First-principles data

We ran LDA on GaAl4As5 (gallium aluminum arsenide) (space group Imm2) (-0.5% uniaxial strain along [001]) and found that its cell length a is 3.998 Å, its b is 19.97 Å, its length of lattice vector c is 5.605 Å, its volumetric mass density is 4.098 g/cm^3, its average nearest-neighbor distance ⟨dNN⟩ is 2.438 Å and its minimum distance from Al to its nearest neighbors is 2.441 Å.